At the r2SCAN meta-GGA level, a pair made of a S-on-O substitution and the O vacancy in low quartz (SiO2) (in its lowest form at each charge) (remark: not checked against measurements) shows a defect relaxation volume for q = 0 of 10.9 Å^3, a strain derivative of the formation energy in charge state 0 under tensile biaxial strain in the (001) plane of -48 meV/%, a strain derivative of the defect formation energy for uniaxial stress along [100] (tensile strain positive), charge state 0, minimum over defect orientations of -59 meV/% and a strain sensitivity of the defect formation energy under [100] uniaxial tensile stress, signed maximum over orientations (q = 0) of 18 meV/%. At the RPBE//r2SCAN+rVV10 level, the etch step (*Ge)GeH2F + HF(g) + H2O(g) → *GeH + GeH2F2(g) + H2O(g) (HF breaking the last Ge-Ge back bond, with H2O as the proton's relay) on Ge(111) surface with each topmost Ge atom bonded to one H atom (1.25 nm² cell) (remark: not checked against measurements) shows a pre-reaction coadsorption energy of the two molecules (negative values indicate binding) of -0.35 eV, a net energy change from isolated reactants to isolated products of -0.25 eV, a relative energy of the adsorbed product state (separated reactants = 0) of -0.10 eV and a ΔE for desorbing both volatile reaction products of -0.15 eV. According to r2SCAN-D4//ωB97X-D3(BJ), the gas-phase dissociative ionization e⁻ + YCl2(NMe2) → YCl2⁺ + NMe2 + 2 e⁻ (remark: not checked against measurements) has a thermodynamic threshold (T = 0 K) of 10.13 eV. At the harmonic transition-state theory on optB88-vdW//rev-vdW-DF2 level, SiI3OCH3* → SiI2OCH3* + I* on Si-terminated HfSi(210) (b < c < a) (remark: the same calculation in rev-vdW-DF2 missed its lab check on barriers; it probably has a faster way to split) shows a log10 of the reverse rate coefficient in s⁻¹ per surface site at 300 °C, for unit coverages of the reacting species of 5.2 and a log10 of the reaction probability per incident gas molecule at 300 °C of 0.0. At the r2SCAN+rVV10 level, the band of the bend of OH bonded to two Hf (the higher in wavenumber of 2 such; one mode per cell) at the reacting site before the step O-H* + InMe3 → O-InMe2* + CH4 on hydroxylated (-111)-oriented monoclinic HfO2 surface with 2.3 × 10¹⁴ terminal and 2.3 × 10¹⁴ bridging OH per cm² (1.3 nm² cell) (remark: not checked against measurements) shows an IR intensity per cell from the dynamic dipole normal to the surface of 0.4 km/mol. According to r2SCAN+rVV10//rev-vdW-DF2, the reaction SiHCl3* → SiCl3* + H* on Si-terminated C54-TiSi2(111) precovered with 10.3 Cl per nm² (1.36 nm² cell) (remark: the same calculation in rev-vdW-DF2 missed its lab check on clean surfaces' barriers; the layer has a lower arrangement that the search missed; the barrier may be too high, as the path starts above the reactants' lowest state; the surface itself rearranges; counts from the reactant's rearranged layer; the top may be too high, as its layer is in a higher form than the reactant's; may include a further rebuilding of the surface; a lower path, on which other bonds change too, may exist) has an apparent activation barrier, referenced to the gas-phase reactant of 1.54 eV. According to finite-field PBEsol, those unreacted Si-H bonds that were held in place (7 per cell) around the step Si-H* + HfCl4 → Si-Cl* + HfHCl3 on dimerized Si(100) slab (2×1 reconstruction, one terminal H per dimer atom) (1.2 nm² cell) (remark: not checked against measurements; the product may have lower forms; each bond is taken as a local mode) has a sum of the infrared intensities of their stretching vibrations after the step, for light polarized along the surface normal of 73 km/mol. According to DD-PBE0 on HSE06 geometries, Cl on O's site next to Nb on Zr's site in monoclinic ZrO2 [P21/c] (charge 0, spin 1, on the O site with 3 Zr at a mean 2.09 Å, about C1 symmetry, nucleus: Zr with 6 O at 2.04 to 2.26 Å and 1 Cl at 2.62 Å, 3.6 Å from the atom with the most spin) has a N↑ − N↓ in the atom's Voronoi cell of 0.006 electrons. According to HSE06 hybrid DFT, a K-on-Y substitution in monoclinic YAl3N4 [Cm] (an ordered alloy) (remark: a charge may not be stable; the host's gap may be too narrow) has a (+1/0) level relative to the valence band maximum of 1.29 eV, a (+1/0) level's depth below the conduction band minimum of 2.44 eV, a (0/-1) level relative to the valence band maximum of 1.39 eV and a (0/-1) level's depth below the conduction band minimum of 2.34 eV. At the r2SCAN on HSE06 geometries level, a pair made of a Ga-on-Hf substitution and a N-on-O substitution in ordered Hf0.5Zr0.5O2 [Pc] (polar orthorhombic phase, Hf and Zr in alternate (001) planes, charge -1, spin 1/2, on the O site with 2 Hf and 1 Zr at a mean 2.11 Å, about C1 symmetry, nucleus: N with 1 Ga at 1.95 Å, 1 Hf at 2.22 Å and 1 Zr at 2.25 Å, part of the defect and with the most spin) (remark: this charge is never the stable one; in a test radical the isotropic part was over 25% off the all-electron value) shows an isotropic hyperfine parameter A_iso of ¹⁴N of 50.5 MHz and an axial part b of the ¹⁴N hyperfine interaction (A∥ = a_iso + 2b) of 38.5 MHz. According to r2SCAN meta-GGA, a pair made of a Cl-on-C substitution and an O interstitial defect in 4H-SiC (4H polytype, charge 0, Cs symmetry) has an average distance between the defect O atom and 2 neighboring Si atoms of 1.692 angstrom and a total magnetic moment (spin contribution) of 1 μB. At the PBEsol on r2SCAN geometries level, interstitial vanadium diffusion in orthorhombic Ni2Si [Pnma] (axes b < a < c) (remark: not checked against measurements) shows a migration barrier E_m (∥ [010]) of 1.16 eV, an activation energy for migration in three dimensions of 1.49 eV and a dissolution energy of V at the rate-limiting saddle point (reference: bulk vanadium) of 4.73 eV. According to ωB97M-V/SMD//B3LYP-D4 with no outer waters, aqueous-phase [Pt(NO3)(OH)(H2O)2] (square planar, singlet, ligand bound by 1 O; ligand, in any protonation state: nitrate) has a Pt IAO atomic charge of 0.90 e, a partial charge of the coordinated NO3 group in the intrinsic atomic orbital basis of -0.69 e, an average IAO charge per water ligand of 0.19 e, an IAO fragment charge of the hydroxido ligand of -0.59 e and a highest IAO charge on any H atom of 0.454 e. According to ωB97X-D3(BJ), the metathesis reaction WH2Br3 + BH3 → WH3Br2 + BH2Br in the gas phase has an interatomic distance R(W-H) of the newly created bond in the first product of 1.68 angstrom, a W-H Mayer BO (bond formed, product 1) of 0.96, a Hirshfeld charge of W in the first product of 0.35 e, a B–Br internuclear separation for the new bond in the second-listed product of 1.89 angstrom, a Mayer bond order (MBO) of the newly formed B–Br bond in the second product of 1.34 and a q_Hirshfeld(B) in product 2 of 0.15 e. According to optB88-vdW on rev-vdW-DF2 geometries, an ordered monolayer of the thiol C18H38S (R-SH → RS* + ½ H2, R = octadecyl) on pristine (0001) facet of Co (4.76 molecules per nm², 1 per cell) (remark: not checked against measurements; uncertain by about 0.2 μB) has a change in spin moment of the ferromagnetic slab upon adsorption of -0.7 μB per molecule. According to PBEsol on r2SCAN geometries, a primary knock-on sulfur atom in MoS2 (2H polytype, bonded to 3 Mo, 150-atom cell at 0 K, at r2SCAN+rVV10's lattice, kicked along [0.7 0.3 -1 0.48], 31° from pointing at a bonded neighbour, on a line that passes 0.8 Å from the S atom 4.4 Å ahead, one trajectory after a recoil of 51.4 eV) (remark: not checked against measurements) has a max. PE over trajectory frames (perfect lattice taken as zero) of 35.84 eV.